compound	case	method	lowest Wiberg bond order from Sb to Cl	highest Wiberg bond order from Sb to Cl	lowest Wiberg bond order from Sb to hydroxide	highest Wiberg bond order from Sb to hydroxide
[SbCl3(OH)2]²⁻(aq)	distorted square-based pyramid, 2S+1 = 1	ωB97M-V/SMD//B3LYP-D4 with no outer waters	0.17	0.47	0.64	0.68